bare RuAl(110), surface Ru atom (bonded to H, 6 Al and 4 Ru, and to 2 C of the adsorbate; 0.2 Å above the adsorbate-free surface's top heavy atom; one of 2 alike) beside reacted GaEt3 (split into C2H5Ga (on Al and Ru) and 2 × C2H5 (on Ru)), coverage 1.00 per nm²; r2SCAN on r2SCAN+rVV10 geometries (remark: other products may be lower); initial-state Bader charge of Ru (no core hole) -1.37 e; Bader charge of Ru with the core hole (hole charge included) -1.27 e
Ru(0001) (clean surface), surface Ru atom (bonded to 9 Ru, and to F of the adsorbate; level with the adsorbate-free surface's top heavy atom; one of 4 alike) beside intact adsorbed MoF6, at a coverage of 0.99/nm²; r2SCAN on r2SCAN+rVV10 geometries (remark: at best metastable, as a reacted form is lower); initial-state Bader charge of Ru (no core hole) 0.18 e; Bader charge of Ru with the core hole (hole charge included) -0.11 e; initial-state Ru 3d5/2 CLS range over like atoms (max − min) 0.08 eV